Calculated properties

Crystal; Symmetry; Functional; Nearest neighbours (Cu–Al) [Å]; Nearest neighbours (Pd–Al) [Å]; Nearest neighbours (Zr–Cu) [Å]; Nearest neighbours (Zr–Pd) [Å]; Nearest neighbours (Zr–Pt) [Å]
Zr2PdPtCu2Al2; P-4m2; r2SCAN; 2.74; 2.74; 2.74; 2.74; 2.74